| compound | case | theory | remark | result |
|---|---|---|---|---|
| vacancy on the Si site near the Al₂O₃-on-4H-SiC(0001) interface | 5.9 Å into the 4H-SiC from interface 1, the Si face, (0001), of 4H-SiC against Al2O3, at a site bonded to 4 C | r2SCAN meta-GGA | one site in one model; the same calculation in HSE06 missed its lab check | thermodynamic charge-state transition energy (-1/-2) measured from the valence band top of 4H-SiC 2.01 eV; thermodynamic charge-state transition energy (-2/-3) measured from the valence band top of 4H-SiC 2.33 eV |
| C on Si's site near the interface of nitrided SiO2 on the polar faces of 4H-SiC | 3.2 Å into the 4H-SiC from interface 1, the Si face, (0001), of 4H-SiC against nitrided SiO2, at a site bonded to 4 C | HISS | one site in one model; the same calculation in HSE06 missed its lab check | thermodynamic charge-state transition energy (+1/0) measured from the valence band top of 4H-SiC 0.85 eV; thermodynamic charge-state transition energy (0/-1) measured from the valence band top of 4H-SiC 3.03 eV |